When NiO<sub>6</sub>SiY<sub>2</sub> (P2<sub>1</sub>/c) is calculated with HSE06 hybrid DFT, the formation enthalpy is -3.03 eV atom⁻¹.
We ran r2SCAN meta-GGA on MoOS<sub>3</sub>Sr<sub>2</sub> (Cmcm) and found that its formation enthalpy is -1.92 eV atom⁻¹.
When BaF<sub>6</sub>SrTi (P2/c) is calculated with r2SCAN+U, the formation enthalpy is -3.87 eV atom⁻¹.
We ran r2SCAN meta-GGA on Mn<sub>6</sub>RuSn (P4/m) and found that its formation enthalpy is -0.08 eV atom⁻¹.
We ran r2SCAN meta-GGA on Cu3Zn2O5 (C2) and found that its formation enthalpy is -1.03 eV atom⁻¹.
When CoO<sub>7</sub>Ta<sub>2</sub> (Pnma) is calculated with r2SCAN+U+rVV10, the formation enthalpy is -2.37 eV atom⁻¹.
When CoO<sub>5</sub>Sr<sub>2</sub>Y (P2<sub>1</sub>) is calculated with r2SCAN+U, the formation enthalpy is -2.78 eV atom⁻¹.
We ran r2SCAN meta-GGA on BaFe<sub>2</sub>O<sub>6</sub>Te (Cmc2<sub>1</sub>) and found that its formation enthalpy is -1.84 eV atom⁻¹.
When Ge<sub>2</sub>S<sub>5</sub> (C2) (treated as non-magnetic) is calculated with r2SCAN+rVV10, the formation enthalpy is -0.31 eV atom⁻¹.
When CFeTh (P4<sub>2</sub>/mmc) is calculated with DFT (PBEsol), the formation enthalpy is -0.25 eV atom⁻¹.
When Bi2Pa2NpHfO12 (Pm) is calculated with HSE06 hybrid DFT, the formation enthalpy is -2.98 eV atom⁻¹.
When B<sub>2</sub>Be<sub>3</sub>Si (P4<sub>2</sub>/nmc) is calculated with r2SCAN meta-GGA, the formation enthalpy is -0.06 eV atom⁻¹.
When NbNiP2 (P-3m1) is calculated with r2SCAN+rVV10, the formation enthalpy is -0.82 eV atom⁻¹.
When Cu<sub>3</sub>Fe<sub>3</sub>Ni<sub>2</sub> (P2/m) is calculated with r2SCAN meta-GGA, the formation enthalpy is 0.00 eV atom⁻¹.
We ran r2SCAN+rVV10 on Cu2Ga2TaSe5 (C2/m) and found that its formation enthalpy is -0.56 eV atom⁻¹.
We ran r2SCAN meta-GGA on InO<sub>3</sub>Ru (P-1) (treated as non-magnetic) and found that its formation enthalpy is -1.26 eV atom⁻¹.
We ran r2SCAN meta-GGA on GdO<sub>6</sub>ScU (Pmmn) and found that its formation enthalpy is -3.62 eV atom⁻¹.
We ran r2SCAN meta-GGA on CuIrO<sub>4</sub> (P2<sub>1</sub>/c) and found that its formation enthalpy is -0.72 eV atom⁻¹.
When Bi<sub>2</sub>SiZn (I-42d) (treated as non-magnetic) is calculated with r2SCAN+rVV10, the formation enthalpy is 0.22 eV atom⁻¹.
When InPS<sub>2</sub>Si (P3m1) is calculated with r2SCAN+rVV10, the formation enthalpy is -0.52 eV atom⁻¹.
We ran r2SCAN meta-GGA on Ca<sub>4</sub>P<sub>2</sub>Se (I-42d) and found that its formation enthalpy is -1.63 eV atom⁻¹.
When Cu<sub>3</sub>Ru<sub>3</sub>Ti<sub>4</sub> (P2<sub>1</sub>/m) is calculated with r2SCAN meta-GGA, the formation enthalpy is -0.52 eV atom⁻¹.
We ran r2SCAN meta-GGA on BaO (P6<sub>3</sub>/mmc) and found that its formation enthalpy is -2.72 eV atom⁻¹. Measurements on BaO (NaCl type, Fm-3m) find a formation enthalpy of -553.5 kJ/mol (298 K).
When MnCrHf4Nb2N6 (P4mm) is calculated with r2SCAN meta-GGA, the formation enthalpy is -1.42 eV atom⁻¹.
We ran r2SCAN+rVV10 on Mg<sub>5</sub>P<sub>2</sub>Si (P-1) and found that its formation enthalpy is -0.55 eV atom⁻¹.
We ran r2SCAN+rVV10 on AlS<sub>3</sub>Ti (R32) and found that its formation enthalpy is -1.36 eV atom⁻¹.
When F<sub>2</sub>HLi<sub>6</sub>N<sub>6</sub>Tc<sub>3</sub> (P6<sub>3</sub>/mcm) is calculated with HSE06 hybrid DFT, the formation enthalpy is -0.88 eV atom⁻¹.
When FeMoO3 (P63/mmc) is calculated with r2SCAN+U, the formation enthalpy is -1.81 eV atom⁻¹.
When Cu<sub>4</sub>S<sub>3</sub>Zn (C2) is calculated with r2SCANh, the formation enthalpy is -0.41 eV atom⁻¹.
We ran r2SCAN+rVV10 on Ag<sub>4</sub>PtSe<sub>3</sub> (P6<sub>3</sub>/mmc) and found that its formation enthalpy is -0.04 eV atom⁻¹.
When Mg3NBr (R3m) is calculated with r2SCAN meta-GGA, the formation enthalpy is -0.72 eV atom⁻¹.
We ran r2SCAN meta-GGA on Cr5Co11Ga8 (P-42m) and found that its formation enthalpy is -0.09 eV atom⁻¹.